Crystal	Case	Theory	Remark	Isotropic ¹¹B hyperfine coupling constant [MHz]	b(¹¹B) (A∥ = a + 2b) [MHz]
c-boron nitride	vacancy–Si defect pair (V_N–Si_B), charge +1, spin 1/2, about Cs symmetry, nucleus: B with 4 N at 1.54 to 1.57 Å, 2.54 Å from the atom with the most spin, mean of 2 alike	r2SCAN on HSE06 geometries	in a test radical the isotropic part was over 25% off the all-electron value	5.65	0.86